Calculated properties

| crystal | space group | case | functional | remark | result |
|---|---|---|---|---|---|
| ordered Cs0.5K0.5AgO2 | C2 | (001)-plane biaxial strain: -3% | DFT-PBEsol | without LO-TO splitting | ω_max(Γ) 590 cm⁻¹ |
| InGa6As5Sb2 | Imm2 | +1% biaxial strain in the (001) plane | DFT-HSE06 | - | theoretical lowest direct bandgap 0.497 eV |
| ordered Rb0.5Na0.5ZnP | P4mm | - | DFT-HSE06 | - | a-axis length 4.120 Å; lattice constant c 8.171 Å; volumetric mass density 3.605 g cm⁻³; mean nearest-neighbour distance 2.721 Å |
| ordered GaP0.4As0.6 | I-4m2 | - | DFT-r2SCAN | - | formation enthalpy -0.48 eV per atom |